Calculated properties

TaPt4S10 in #12, under biaxial strain of -3% in the (100) plane, other dimensions fixed by GFN1-xTB (tight binding) → electronic DOS in a window of about ±0.4 eV centered on the Fermi energy 0.272 states/eV per atom
L10 FePd in P4/mmm, no spin by WC → electronic DOS in a window of about ±0.4 eV centered on the Fermi energy 2.165 states/eV per atom
NbW4MoC6 in P-6m2 by DFT-r2SCAN → electronic DOS in a window of about ±0.4 eV centered on the Fermi energy 0.256 states/eV per atom
Cs4PF in Pmn21 by TPSS → electronic DOS in a window of about ±0.4 eV centered on the Fermi energy 0.233 states/eV per atom
Ta7NbC2N2 in #6, ε_biax = -2.4% in the (010) plane by r2SCAN+SOC → electronic DOS in a window of about ±0.4 eV centered on the Fermi energy 0.348 states/eV per atom
TaCo3 in #166, P = 5 GPa by RPBE → electronic DOS in a window of about ±0.4 eV centered on the Fermi energy 1.004 states/eV per atom
HfZrN in Pm, +1.5% biaxial strain in the (001) plane, other dimensions held by DFT-PBEsol → electronic DOS in a window of about ±0.4 eV centered on the Fermi energy 0.490 states/eV per atom, E(ε) − E(0) 9.420 meV per atom, average in-plane normal stress (+ tensile, − compressive) 6.587 GPa
NiO, sheet by RPBE → electronic DOS in a window of about ±0.4 eV centered on the Fermi energy 0.865 states/eV per atom, spin polarization near the Fermi level -51.65 %, maximum spin magnetic moment on a single atom 0.959 μ_B